Calculated properties

r²SCAN run on SiGe5N8 (space group Pm), [001], [010] shear strain component = +3.6% finished: calculated energy band gap = 3.00 eV
r²SCAN run on In3NiSc4 (space group P4/mmm), ferromagnetically ordered finished: calculated energy band gap = 0.00 eV
HSE run on HfAgCuRb2Te4 (space group C222), pressure: 2 GPa finished: calculated energy band gap = 1.94 eV
DFT-LDA run on K2N2Cl (space group C2/m), uniaxial [100] strain of +1.5% finished: calculated energy band gap = 0.00 eV